DFT results

α-quartz-type BeF₂ by r2SCAN+rVV10 -> lowest optical vibration at Γ 102 cm⁻¹, highest vibration at Γ, with the longitudinal shift 1005 cm⁻¹
Li₂MgGeO₄ [P2/c] by r²SCAN -> net moment 0.0 μB per atom